First-principles data

Q: What does PET-MAD-S 1.6 (machine-learned potential) give for ordered In0.5Ga0.5Sb [Pmm2, no. 25]?
A: The V/N is 25.7 Å³ per atom.

Q: What does rev-vdW-DF2 give for N [Immm] (at 3 GPa)?
A: The V/N is 15.2 Å³ per atom.

Task: estimate the MACE-MPA-0 (machine-learned potential) result for K2Sn2Se5S [P1, no. 1].
Answer: V/N 32.9 Å³ per atom

Q: What does r2SCAN give for CaO2 [Immm, no. 71]?
A: The V/N is 12.8 Å³ per atom.